Computed values

Compound; Symmetry; System; Theory; Remark; Result
tetragonal CuPN2; #122; (1 1 0) surface, outermost layer N, subsurface CuP; r2SCAN; -; outer atoms move out from slab middle (N) 0.26 Å
monoclinic La4Al2O9 (lanthanum aluminum oxide); #14; silicon-for-aluminum substitution, 4e (0.15, 0.19, 0.62), under optimal growth conditions for forming this defect; r2SCAN with HSE06 band edges; further charges may be stable; formation energy with Fermi level at valence band top (charge +1) -4.23 eV
baddeleyite-type HfO2; -; lanthanum-for-hafnium substitution neighboring interstitial lithium; HSE06; -; "binding energy (positive if they attract) (Fermi level at mid-gap) 0.36 eV; binding energy (positive if they attract) (between neutral defects) 5.05 eV"
ZnSn0.75Si0.25As2; #122; substitutionally disordered alloy; HSE06; -; calculated band gap 1.04 eV